Computed values

Formula & System & Theory & Remark & Segregation energy from an interstitial site in bulk TaN (negative if bound) [eV] \\
\hline
interstitial Cu at the (11-22) twin boundary in WC-type TaN & most stable interstitial site, one solute atom per 0.84 nm² & DFT-r2SCAN & not checked against measurements & -7.62 \\